Simulation summary

Crystal & Space group & System & Functional & Electron affinity χ [eV] \\
\hline
SnGeSe4 & - & sheet & revTPSS & 5.50 \\
orthorhombic lead oxide (PbO2) & Pnma, No. 62 & (100) surface, 16.3 Å film & r2SCAN & 7.14 \\
pyrite-type N2Si & - & (001) surface, 4.4 Å film & r2SCAN & 2.43 \\
trigonal Cd6S2Se3Te & P31m, No. 157 & (10-10) surface, 19.3 Å film & LDA & 4.90 \\